Simulation summary

formula; system; method; remark; inter-sample standard deviation of the lowest formation energy plus the long-range migration barrier, charge state +2 [eV]
oxygen vacancy in amorphous In–Ga–Zn–O (In:Ga:Zn = 10:1:1); E_F = E_CBM, μ = ½E(O2); DFT (r2SCAN); "a learned potential made the glass; not checked against measurements"; 0.21
oxygen vacancy (V_O) in amorphous InGaZnO4 quenched at 270 K/ps; E_F = E_CBM, μ = ½E(O2); HSE06 (relaxed in HSE06); "a learned potential made the glass; not checked against measurements"; 0.18
oxygen vacancy (V_O) in amorphous gallium zinc oxide with Ga:Zn = 5:1; E_F = E_CBM, μ = ½E(O2); hybrid DFT (HSE06); "a learned potential made the glass; not checked against measurements"; 0.25